According to GGA-PBE, In2NAs (Pmn21) (+3.6% biaxial strain in the (001) plane, other dimensions held) (remark: without LO-TO splitting) has a highest-frequency Γ mode without LO–TO splitting of 426 cm-1.
At the GGA-PBE level, HP3-silicon disulfide ((001) plane strained biaxially by +0.8%) shows a calculated direct gap Eg,dir of 3.342 eV.
At the GGA-PBEsol level, monoclinic WZrO₅ (Pm) shows a cell volume per atom of 13.7 Å3/atom.
According to GGA-PBEsol, tetragonal Ag₂Na₃ (P4/mmm) (sheared by +4.5% between the [100] and [001] axes) has a mean nearest-neighbour distance of 3.050 Å, a shortest Ag–X distance (X in the first shell) of 2.962 Å and a d_max from Ag to its first coordination shell of 3.194 Å.
According to MACE-MPA-0 (machine-learned potential), orthorhombic Cu₇Ag₂NiIn₂ (Pmm2) has a heat of formation of 0.07 eV atom⁻¹.
According to GGA-PBEsol, cubic AlNb₆Sb (Pm-3) has a mass density of 8.381 g cm⁻³, a mean nearest-neighbour distance of 2.633 Å, a unit-cell edge length a of 5.191 Å and a mean Sb-site bond distance (CN = 12) of 2.914 Å.
According to GGA-PBEsol, orthorhombic ordered In₀.₂₅Al₀.₇₅P₀.₅As₀.₅ (Pmm2) ((010) plane strained biaxially by +3%) (remark: doubtful) has an ε(0) of 12.7.
At the SevenNet-0 (machine-learned potential) level, orthorhombic WTi₃Si₈ (Amm2) shows a cell volume per atom of 14.3 Å3/atom.
At the rSCAN level, Mg5Zn2Se7 (Immm) (remark: doubtful) shows a mh* (harmonic average over directions) of 0.528 mₑ.
At the GGA-PBEsol level, monoclinic ordered Sc₁.₅In₀.₅BN₃ (C2) shows a heat of formation of -0.85 eV atom⁻¹.
At the HSE level, hexagonal CrHfN₂ (P-6m2) shows a largest single-site spin moment (m_max) of 2.421 Bohr magnetons.
According to GGA-PBEsol, tetragonal NiPtCoFe₃ (P4mm) ((001) plane strained biaxially by +1%) has a strain component in the direction normal to (001) of -1.386 %.
According to PET-OMAD-S (machine-learned potential), hexagonal TiZrHfN₃ (P-6m2) ((0001) plane strained biaxially by +0.5%) has a ΔE vs. the undeformed cell of 0.917 meV per atom and a mean in-plane stress (negative in compression) of 2.700 GPa.
According to GGA-PBEsol, rhombohedral ZnSnSe₂ (R-3m) has an elastic tensor component C13 of 52.56 GPa, an elastic tensor component C33 of 95.45 GPa and an elastic tensor component C44 of 27.69 GPa.
At the optB88-vdW level, rhombohedral TaZrC₂ (R-3m) shows a DOS within ~0.2 eV of EF of 0.285 states/eV per atom and a mean Fermi speed of 7.273 10⁵ m/s.
At the GGA-PBEsol level, cubic In₃HfN₄ (Pm-3m) shows a mass density of 9.531 g cm⁻³, a mean nearest-neighbour distance of 2.328 Å, a unit-cell edge length a of 4.655 Å and a mean In-site bond distance (CN = 6) of 2.328 Å.
According to PET-OMAD-S (machine-learned potential), ZrWSi2 (Pmmm) has a G_VRH of 68.07 GPa, an E_Hill of 179.9 GPa, a Hill-averaged Poisson ratio of 0.322, a polycrystalline longitudinal elastic wave velocity vl of 5.449 km/s, a transverse elastic wave velocity in the polycrystal of 2.794 km/s and an elastic Debye temperature θD of 371.5 K.
According to r²SCAN, tetragonal zinc germanium arsenide (P-4m2) (remark: doubtful) has a DOS within ~0.2 eV of EF of 0.028 states/eV per atom.
At the GFN1-xTB (tight binding) level, trigonal ordered Ge₀.₁₂₅Si₀.₈₇₅C (P3m1) shows an effective mass of electrons of 0.60 mₑ.
At the PET-OMAD-S (machine-learned potential) level, rhombohedral ZrAl₂BaO₆ (R32) (under an applied pressure of 3 GPa) shows a cell volume per atom of 10.6 Å3/atom.
At the GGA-PBE level, HfWMo2N4 (P2/m) (+1.5% biaxial strain in the (100) plane, other dimensions held) shows a DOS within ~0.2 eV of EF of 0.460 states/eV per atom, a ΔE vs. the undeformed cell of 11.56 meV per atom and a mean in-plane stress (negative in compression) of 11.53 GPa.
At the GGA-PBEsol level, rhombohedral NaSbSeTe (R3m) shows a unit-cell edge length a of 4.220 Å, a lattice parameter c of 21.80 Å, a mass density of 5.205 g cm⁻³ and a mean nearest-neighbour distance of 2.954 Å.
At the AM05 level, W2MoN3 (P3m1) shows a DOS within ~0.4 eV of EF of 0.659 states/eV per atom.
According to GGA-PBEsol, monoclinic magnesium germanium nitride (P2₁/c) has an effective mass of electrons of 0.25 mₑ.
According to GGA-PBEsol, rhombohedral ZrCe (R-3m) ((0001) plane strained biaxially by +1.5%) has a cell volume per atom of 24.4 Å3/atom.
According to GGA-PBE, trigonal MoWTaN₃ (P3m1) ((0001) plane strained biaxially by +2%) has a strain component in the direction normal to (0001) of -1.229 %.
According to PBE+D3(BJ), trigonal ordered GaSe₀.₇₅S₀.₂₅ (P3m1) has an effective mass of electrons of 0.13 mₑ.
Measurements on Cu3Si (phase not stated) find a formation enthalpy of -13.6 kJ/mol. According to RPBE, hexagonal tricopper silicide (P-6m2) has a heat of formation of 0.08 eV atom⁻¹.
At the PET-MAD-S 1.6+D3(BJ) (machine-learned potential) level, trigonal ordered SnS₀.₅Se₁.₅ (P3m1) shows a heat of formation of -0.47 eV atom⁻¹.
According to GGA-PBEsol, orthorhombic Ti₂ZrNbSi₄ (Pmmm) (uniaxial strain ε = +2.4% along [001]) has a d_max from Nb to its first coordination shell of 3.009 Å and an avg. transverse strain εT of -0.986 %.
According to rSCAN, orthorhombic ReMo₂TiS₈ (Imm2) (uniaxial strain ε = +0.5% along [100]) has a DOS within ~0.4 eV of EF of 0.166 states/eV per atom.
According to GGA-PBEsol, orthorhombic Hf₂FeKO₆ (Pmmm) has a net magnetization of 0.37 μ_B/atom.